At the PBEsol level, Pb substituting for In (site 2 of 3) in BiIn3Se6 (P21/m) (1 in 12) (remark: doubtful) shows a total spin magnetic moment of the cell of 0.305 μ_B and a maximum atom-resolved spin moment of 0.043 μ_B.
At the PBEsol level, the neutral Oᵢ defect in Ba₃HfFe₂O₉ (P3̄m1) (calculated in a cell of 30 atoms) (remark: doubtful: the moment doesn't fit the electron count, so bands are partly filled on this k-mesh) shows a total spin magnetic moment of the cell of 13.89 μ_B and a maximum atom-resolved spin moment of 2.965 μ_B.
At the PBEsol+U level, the neutral Va(Cl) defect in Sr₂ScO₃Cl (P4/nmm) (calculated in a cell of 28 atoms) (remark: doubtful) shows a total spin magnetic moment of the cell of 0.375 μ_B and a maximum atom-resolved spin moment of 0.087 μ_B.
At the CAM-B3LYP level, the As(Te) defect (site 2 of 3) in Cd₄HgSe₂Te₃ (Cm) (1-in-9 replacement) (remark: doubtful) shows a total spin magnetic moment of the cell of 0.000 μ_B and a maximum atom-resolved spin moment of 0.000 μ_B.
At the vdW-DF-C09 level, the Cr(Pt) defect in HfZrPtSe₆ (Cm) (25% Cr-doped) (remark: doubtful: the moment doesn't fit the electron count, so bands are partly filled on this k-mesh) shows a total spin magnetic moment of the cell of 2.718 μ_B and a maximum atom-resolved spin moment of 2.731 μ_B.
At the PBEsol level, the Sb(S) defect (site 3 of 4) in MgZn₄S₄Te (R3m) (1-in-16 replacement) (remark: doubtful) shows a total spin magnetic moment of the cell of 0.102 μ_B and a maximum atom-resolved spin moment of 0.021 μ_B.
At the r²SCAN+D4 level, a neutral Cs vacancy (site 2 of 2) in Cs2Na3LiAs2 (Pm) (32-atom cell) (remark: doubtful) shows a total spin magnetic moment of the cell of 0.500 μ_B and a maximum atom-resolved spin moment of 0.060 μ_B.
According to r²SCAN+rVV10, the Fe(Cu) defect (site 2 of 2) in copper(II) orthovanadate (P2₁/c) (1-in-6 replacement) (remark: not the ground state) has a total spin magnetic moment of the cell of 9 μ_B and a maximum atom-resolved spin moment of 3.891 μ_B.
According to PBEsol, the N(O) defect (site 1 of 2) in K₂Zn₃O₄ (C2/c) (1-in-16 replacement) has a total spin magnetic moment of the cell of 1 μ_B and a maximum atom-resolved spin moment of 0.464 μ_B.
At the r2SCAN level, the B(Ge) defect in scheelite zirconium germanate (1-in-8 replacement) shows a total spin magnetic moment of the cell of 1 μ_B and a maximum atom-resolved spin moment of 0.180 μ_B.
At the PBEsol level, the Mn(Ni) defect in trirutile-type nickel tantalate (1-in-4 replacement) (remark: doubtful: the moment doesn't fit the electron count, so bands are partly filled on this k-mesh) shows a total spin magnetic moment of the cell of 10.72 μ_B and a maximum atom-resolved spin moment of 4.005 μ_B.
At the RS-DDH level, vanadium at the tin position in SrSnS₃ (R3̄) (1-in-6 replacement) shows a total spin magnetic moment of the cell of 1 μ_B and a maximum atom-resolved spin moment of 1.094 μ_B.
According to rVV10, the neutral Atᵢ defect in AlSeAt (C2/m) (calculated in a cell of 36 atoms) has a total spin magnetic moment of the cell of 1 μ_B and a maximum atom-resolved spin moment of 0.259 μ_B.
At the r2SCAN level, the neutral Va(Pd) defect in Co₄PdNi (P6̄m2) (calculated in a cell of 54 atoms) (remark: doubtful) shows a total spin magnetic moment of the cell of 76.15 μ_B.
According to revTPSS, the Ir(Li) defect in lithium niobite (P6₃/mmc) (25% Ir-doped) has a total spin magnetic moment of the cell of 1.943 μ_B.
At the WC level, Pt substituting for Si (site 1 of 2) in two-layer pseudowollastonite (CaSiO3) (C2/c) (1 in 6) shows a total spin magnetic moment of the cell of 2 μ_B and a maximum atom-resolved spin moment of 0.845 μ_B.